- Cu3NiCo (#160): HSE06 (remark: doubtful: it includes the strain energy of another functional's geometry) ΔE_f 0.02 eV atom⁻¹
- Pb2TiRuO6 (Pm): r2SCAN+D3(BJ) ΔE_f -1.77 eV atom⁻¹
- CdHgS2 (R3m): LDA (remark: doubtful: it includes the strain energy of another functional's geometry) ΔE_f -0.44 eV atom⁻¹
- Ga4HgSb4Te (#160): LDA (remark: doubtful: it includes the strain energy of another functional's geometry) ΔE_f -0.14 eV atom⁻¹
- ZnRuSc4 (#123): optB88-vdW (remark: doubtful: it includes the strain energy of another functional's geometry) ΔE_f -0.37 eV atom⁻¹
- MnPtGe (P-6m2): r2SCAN ΔE_f -0.46 eV atom⁻¹
- Cs3Bi2Cl9 (P321): HSE06 (remark: doubtful: it includes the strain energy of another functional's geometry) ΔE_f -1.57 eV atom⁻¹
- Cd2Sr (#74): HSE06 ΔE_f -0.34 eV atom⁻¹
- TlCsTeSe2 (#12): r2SCAN+SOC (remark: doubtful: it includes the strain energy of another functional's geometry) ΔE_f -0.61 eV atom⁻¹
- NiCoGe (#189): HSE06 (remark: doubtful: it includes the strain energy of another functional's geometry) ΔE_f 0.06 eV atom⁻¹
- CaRb2Br4 (#12): PET-MAD-S 1.6 (machine-learned potential) ΔE_f -2.26 eV atom⁻¹
- AlZnPdRh (#99): HSE06 (remark: doubtful: it includes the strain energy of another functional's geometry) ΔE_f -0.98 eV atom⁻¹
- Cr3W3Pt2 (R32): LDA (remark: doubtful: it includes the strain energy of another functional's geometry) ΔE_f -0.01 eV atom⁻¹
- RhNi3 (I4/mmm): PBEsol ΔE_f 0.03 eV atom⁻¹
- Fe3Ti2Zr (#123): HSE06 (remark: doubtful: it includes the strain energy of another functional's geometry) ΔE_f 0.11 eV atom⁻¹
- HgCd3Ca4Ge4 (#121): LDA (remark: doubtful: it includes the strain energy of another functional's geometry) ΔE_f -0.49 eV atom⁻¹
- Pb3Co11Si2 (#123): r2SCAN (remark: doubtful) ΔE_f 0.25 eV atom⁻¹
- NbW4Si10 (I4/mmm): MACE-MPA-0 (machine-learned potential) ΔE_f -0.39 eV atom⁻¹
- ZnPdLa4 (#124): HSE06 (remark: doubtful: it includes the strain energy of another functional's geometry) ΔE_f -0.34 eV atom⁻¹
- AuCaAs (#187): BEEF-vdW (remark: doubtful: it includes the strain energy of another functional's geometry) ΔE_f -0.78 eV atom⁻¹
- Al7Cu4Co3 (#123): LDA (remark: doubtful: it includes the strain energy of another functional's geometry) ΔE_f -0.41 eV atom⁻¹
- Ba2As (#139): optB88-vdW (remark: doubtful: it includes the strain energy of another functional's geometry) ΔE_f -0.91 eV atom⁻¹
- Ni4Pt3Fe (#71): mBEEF (remark: doubtful: it includes the strain energy of another functional's geometry) ΔE_f -0.22 eV atom⁻¹
- InNiPtHf (#216): MACE-MPA-0 (machine-learned potential) ΔE_f -0.63 eV atom⁻¹
- Zn2HgMgSe4 (#121): HSE06 ΔE_f -0.85 eV atom⁻¹
- AuAg3Ca2Si2S8 (#3): PBEsol ΔE_f -0.81 eV atom⁻¹
- La2Si2O7 (#12): r2SCAN ΔE_f -3.48 eV atom⁻¹
- Cu16Rh4TiTa3 (#215): r2SCAN ΔE_f -0.16 eV atom⁻¹
- ReVW2S8 (#44): LDA (remark: doubtful: it includes the strain energy of another functional's geometry) ΔE_f -1.01 eV atom⁻¹
- ScCsS2 (#160): r2SCAN ΔE_f -1.99 eV atom⁻¹
- Pt3Ru5 (#12): MACE-MPA-0 (machine-learned potential) ΔE_f 0.07 eV atom⁻¹
- ZrGe2N4 (Cc): SCAN+rVV10 (remark: doubtful: it includes the strain energy of another functional's geometry) ΔE_f -0.68 eV atom⁻¹